Calculated properties

Crystal & Case & Functional & Remark & +2/0 CTL referenced to the VBM of amorphous HfO$_2$ [eV] & +1/0 CTL referenced to the VBM of amorphous HfO$_2$ [eV] \\
\hline
O_i near the a-HfO$_2$/a-Al$_2$O$_3$ interface & z = 3.1 Å into a-HfO$_2$ (z = 0 at interface 1), bonding neighbors: q = +2, 2 Hf + 1 O, and q = -2, 3 Hf & TASK & one site in one model; one charge is only metastable; the glass itself may hold the carrier; includes a wider rearrangement of the stack; the defect moves or rebonds away from this site; not converged with the cell's size; the same calculation in HSE06 missed its lab check & -0.18 & -0.12 \\